Simulation summary

| formula | symmetry | functional | result |
|---|---|---|---|
| As₂Ga₇P₃Sb₂ | R3m, #160 | PET-OMat-S (machine-learned potential) | Hill shear modulus 35.86 GPa; isotropic Young's modulus in the Voigt–Reuss–Hill (VRH) scheme 89.23 GPa; elastic modulus C11 109.4 GPa; elastic modulus C12 33.32 GPa; elastic modulus C13 28.59 GPa; elastic modulus C33 123.3 GPa |
| FeOSc₃ | Pm-3m, #221 | PET-OMat-S (machine-learned potential) | Hill shear modulus 58.88 GPa; isotropic Young's modulus in the Voigt–Reuss–Hill (VRH) scheme 144.9 GPa; elastic modulus C11 154.4 GPa; elastic modulus C12 57.07 GPa; elastic modulus C44 66.85 GPa; isotropic Poisson ratio (VRH) 0.230 |
| Au₅Y | P-62m, #189 | PET-OMat-S (machine-learned potential) | Hill shear modulus 14.48 GPa; isotropic Young's modulus in the Voigt–Reuss–Hill (VRH) scheme 41.54 GPa; elastic modulus C11 146.1 GPa; elastic modulus C12 106.4 GPa; elastic modulus C13 82.20 GPa; elastic modulus C33 127.9 GPa |
| LaCoGa5 | P4/mmm | PET-OMat-S (machine-learned potential) | Hill shear modulus 53.31 GPa; isotropic Young's modulus in the Voigt–Reuss–Hill (VRH) scheme 129.2 GPa; elastic modulus C11 150.8 GPa; elastic modulus C12 24.76 GPa; elastic modulus C13 44.60 GPa; elastic modulus C33 144.8 GPa |
| Zr2TiPtSi4 | Pm | PBEsol | Hill shear modulus 46.79 GPa; isotropic Young's modulus in the Voigt–Reuss–Hill (VRH) scheme 127.4 GPa; isotropic Poisson ratio (VRH) 0.361; v_L (polycrystal) 5.526 km/s; v_t (polycrystal) 2.575 km/s; Debye temperature from elastic wave velocities 343.9 K |
| Ti3Ir2NiGa2Al | Amm2 | SevenNet-0 (machine-learned potential) | Hill shear modulus 29.50 GPa; isotropic Young's modulus in the Voigt–Reuss–Hill (VRH) scheme 82.74 GPa; isotropic Poisson ratio (VRH) 0.402; v_L (polycrystal) 4.388 km/s; v_t (polycrystal) 1.774 km/s; Debye temperature from elastic wave velocities 243.4 K |
| CaIr₂PbSi | I4mm, #107 | PET-OMAD-S (machine-learned potential) | Hill shear modulus 47.51 GPa; isotropic Young's modulus in the Voigt–Reuss–Hill (VRH) scheme 123.0 GPa; elastic modulus C11 175.0 GPa; elastic modulus C12 83.39 GPa; elastic modulus C13 68.41 GPa; elastic modulus C33 125.9 GPa |
| H₄Lu₂S₂Sr | I4/mmm, #139 | SevenNet-0 (machine-learned potential) | Hill shear modulus 40.88 GPa; isotropic Young's modulus in the Voigt–Reuss–Hill (VRH) scheme 105.8 GPa; elastic modulus C11 159.5 GPa; elastic modulus C12 45.24 GPa; elastic modulus C13 64.09 GPa; elastic modulus C33 108.4 GPa |
| Cd₂Mg₂SSe₃ | Imm2, #44 | PET-OMAD-S (machine-learned potential) | Hill shear modulus 36.06 GPa; isotropic Young's modulus in the Voigt–Reuss–Hill (VRH) scheme 91.89 GPa; maximum phonon frequency at Γ (simulation cell) 244.9 cm-1; MgCdS₂–MgCdSe₂ mixing energy (I41/amd endmembers as reference) 9.477 meV atom⁻¹; isotropic Poisson ratio (VRH) 0.274; v_L (polycrystal) 4.619 km/s |
| HgGaAlTe2Se2 | C2 | PET-OMAD-S+D3(BJ) (machine-learned potential) | Hill shear modulus 19.12 GPa; isotropic Young's modulus in the Voigt–Reuss–Hill (VRH) scheme 49.28 GPa; maximum phonon frequency at Γ (simulation cell) 362.4 cm-1; HgGaAlTe₄–HgGaAlSe₄ mixing energy (I-4 endmembers as reference) 7.830 meV atom⁻¹; isotropic Poisson ratio (VRH) 0.289; v_L (polycrystal) 3.213 km/s |
| AlCuMg₂Se₄ | I-42m, #121 | PET-OMAD-S (machine-learned potential) | Hill shear modulus 19.30 GPa; isotropic Young's modulus in the Voigt–Reuss–Hill (VRH) scheme 51.91 GPa; elastic modulus C11 70.69 GPa; elastic modulus C12 47.34 GPa; elastic modulus C13 47.70 GPa; elastic modulus C33 74.75 GPa |
| As₄BeGeSiZn | I-4, #82 | SevenNet-0 (machine-learned potential) | Hill shear modulus 20.94 GPa; isotropic Young's modulus in the Voigt–Reuss–Hill (VRH) scheme 56.60 GPa; elastic modulus C11 83.35 GPa; elastic modulus C12 54.69 GPa; elastic modulus C13 52.11 GPa; elastic modulus C33 86.69 GPa |
| Ga2Al3PAs4 | R3m | PET-OMat-S (machine-learned potential) | Hill shear modulus 40.90 GPa; isotropic Young's modulus in the Voigt–Reuss–Hill (VRH) scheme 101.9 GPa; elastic modulus C11 128.5 GPa; elastic modulus C12 40.17 GPa; elastic modulus C13 31.56 GPa; elastic modulus C33 136.8 GPa |
| AgAsIn₂Se₂ | I-4m2, #119 | PET-OMAD-S (machine-learned potential) | Hill shear modulus 17.25 GPa; isotropic Young's modulus in the Voigt–Reuss–Hill (VRH) scheme 46.57 GPa; elastic modulus C11 80.34 GPa; elastic modulus C12 31.28 GPa; elastic modulus C13 44.28 GPa; elastic modulus C33 65.05 GPa |
| Y2AuGe | Amm2 | PET-OMat-S (machine-learned potential) | Hill shear modulus 39.41 GPa; isotropic Young's modulus in the Voigt–Reuss–Hill (VRH) scheme 101.3 GPa; isotropic Poisson ratio (VRH) 0.285; v_L (polycrystal) 4.113 km/s; v_t (polycrystal) 2.255 km/s; Debye temperature from elastic wave velocities 259.6 K |
| ordered SbSe₁.₅S₀.₅ | Cm, #8 | rVV10 | Hill shear modulus 10.63 GPa; isotropic Young's modulus in the Voigt–Reuss–Hill (VRH) scheme 28.08 GPa; maximum phonon frequency at Γ (simulation cell) 295.7 cm-1; SbSe₂–SbS₂ mixing energy (C2/m endmembers as reference) -6.667 meV atom⁻¹; isotropic Poisson ratio (VRH) 0.321 |